Calculated properties

1. (102)-oriented tetragonal Mg7ZnGa16Si8As32 surface (I-42m): r2SCAN surface energy σ 0.91 J m⁻²